| formula | system | functional | remark | result |
|---|---|---|---|---|
| amorphous In-Ga-Zn oxide (In:Ga:Zn = 3:1:2) | O atom (bonded to 3 In and 1 Zn; 2.42 Å from the defect) at an O vacancy (charge +2; the missing O was bonded to 2 In and 1 Zn; nearest metals Zn at 2.2 Å, In at 2.6 Å, In at 2.6 Å, Zn at 2.9 Å and In at 3.1 Å) | r2SCAN | such values missed their lab check; a learned potential made the glass | ¹⁷O NMR quadrupolar coupling parameter C_Q -1.31 MHz; electric field gradient asymmetry parameter 0.57 |
| otherwise adsorbate-free GaSb(110) surface | reaction CH3* → CH2* + H* (decomposition of an adsorbed fragment; the group's H moves to a surface Ga atom that is two bonds from its site, and its C atom bonds to a surface Sb atom that is bonded to its site) at two bonded surface atoms (Ga-CH3 and Sb-H), 1.58 nm² slab cell | RPBE//r²SCAN+rVV10 | not checked against measurements | ΔE$_{rxn}$ 1.36 eV |
| α-GaN | vacancy-Fe pair (V$_{N}$–Fe$_{Ga}$), spin-polarized, total moment 5 μB at charge state +1 and 4 μB at charge state 0 | DD-r²SCAN | such values missed their lab check | vertical photoluminescence energy for electron capture at charge +1 1.30 eV; vertical optical ionization energy, electron to the conduction band, initial charge state 0 2.39 eV; vertical photoluminescence energy for hole capture at charge 0 1.30 eV; Franck-Condon photoionization energy for hole release from charge +1 2.39 eV |
| atomic Cu adsorbed on Al-terminated θ-CuAl2(001) precovered with 5.5 Cu per nm² | simulation cell of 1.46 nm² in the surface plane | RPBE//rev-vdW-DF2 | the same calculation in rev-vdW-DF2 missed its lab check on clean surfaces; the surface itself rearranges; an adsorbed state may be short-lived; the layer has a lower arrangement that the search missed | formation energy with respect to Cu(s) -0.29 eV; ΔE$_{ads}$ relative to the clean surface (positive = weaker adsorption) -0.62 eV |
| bare tetragonal SrTiO3(001), TiO2-ended | ordered monolayer of the phosphonic acid C8H19O3P (R-PO(OH)2 → RPO3H* + H*, R = octyl, H* on a surface anion) | BEEF-vdW on rev-vdW-DF2 geometries | not checked against measurements; a small difference, which magnifies errors; at one density or more, a proton has passed between the heads, so the equation gives their average form | differential reaction energy per molecule from 3.30 to 4.95 molecules/nm² (negative = favorable) -0.8 eV |
| Al(C2H5)3Cl adsorbed on Al/Cu-terminated η2-CuAl(001) (axes b < c < a) | - | rev-vdW-DF2 | - | net charge of the adsorbed species by Bader analysis -0.88 e; ΔΦ$_{ads}$ at an area of 1.23 nm² per adsorbate -0.22 eV; top harmonic vibrational frequency of the adsorbed species 3001 cm-1 |
| wurtzite ZnO(0001) film sandwiched between N-terminated VN(111) electrodes under short-circuit conditions | single-domain film of 8 cation layers, sharp interfaces, rocksalt VN electrodes strained to the film lattice | PBEsol with a finer k-mesh on r²SCAN+rVV10 geometries | the same calculation in r2SCAN+rVV10 missed its lab check; an electrode reconstructed; a band edge is near the Fermi level in r2SCAN+rVV10, so carriers may spill into the film; includes any change in the interface's bonding | n-type Schottky barrier for P away from the electrode relative to P toward it 0.69 eV |
| m-HfO$_2$ | W-Al pair (W$_{Hf}$–Al$_{Hf}$), charge -2, spin 3/2, about C1 symmetry, nucleus: Hf with 7 O at 2.02 to 2.27 Å, 3.36 Å from the atom with the most spin | HSE06 | - | spin density integrated over the atom's Voronoi cell 0.011 electrons; s-projected spin magnetization within the atom's PAW sphere 0.001 electrons; d-orbital spin population in the atom's PAW sphere 0.010 electrons |
| amorphous Ga2O3 | Ga atom (bonded to 5 O; 1.99 Å from the defect) at an O vacancy (charge +2; the missing O was bonded to 3 Ga; nearest metals Ga at 1.4 Å, Ga at 2.0 Å, Ga at 2.3 Å, Ga at 2.7 Å and Ga at 3.3 Å) | r2SCAN | not checked against measurements; a learned potential made the glass; without the cell's charged background, about 0.2 eV higher per unit of positive charge; with the core hole its sign may differ | initial-state Ga 1s core-level binding energy shift relative to the Ga average in the defect-free film -0.18 eV; initial-state gallium 1s core-electron binding energy minus that of the same atom without the defect -0.15 eV |
| 4H-SiC | S-O pair (S$_{C}$–O$_{C}$), 4H, q = 0, sites: C (4 Si at 1.89 Å) and C (4 Si at 1.88–1.90 Å) | r2SCAN | such values missed their lab check | initial-state ΔBE(C 1s) vs. defect-free crystal (single atom at r = 4.4 Å from defect center) -0.31 eV; initial-state ΔBE(C 1s) vs. defect-free crystal (single atom at r = 4.7 Å from defect center) -0.43 eV |
| α-cristobalite SiO$_2$(101) slab with 4.9 single Si–OH groups per square nanometer of surface | reaction O-Ta(NMe2)3(OH)* + H2O → O-Ta(NMe2)2(OH)2* + HNMe2 (co-reactant's ligand exchange; following O-H* + Ta(NMe2)5 → O-Ta(NMe2)4* + HNMe2 and then O-Ta(NMe2)4* + H2O → O-Ta(NMe2)3(OH)* + HNMe2; the grafted Ta is bonded to one O of the surface), periodic cell with a 1.63 nm² cross section | HSE06-D3(BJ)//r²SCAN+rVV10 with a ωB97M-V cluster correction | r2SCAN+rVV10 missed its lab check on barriers | reaction barrier with respect to the adsorbed initial state 0.57 eV; energy of the activated complex with the isolated reactants taken as zero -0.43 eV; ΔE‡_rev (adsorbed products → TS) 1.17 eV; overall energy barrier including desorption (largest rise from any state to a subsequent one) 1.00 eV |
| the aqueous cleavage of the Ti-O bond of Ti(OH)F2-OTi(OH)3 (a cluster model of TiO2) by HF with H3O⁺ | 3 further explicit waters, etchant at 1 mol/L, its parts already together, a path on which the metal first binds the new group | ωB97M-V/C-PCM//B3LYP-D4 | this method missed its lab check; the change with temperature is unreliable; the metal has fewer neighbors than in many solids, so may react far more easily than its film; the metal may hold too few waters; ωB97M-V's barriers on metals are below measured ones; forms with a further bridge, which can be much lower, were left out | lg(k/s⁻¹) per bond from Eyring theory at 80 °C and c(preassociated etchant) = 1 mol/L 3.4 |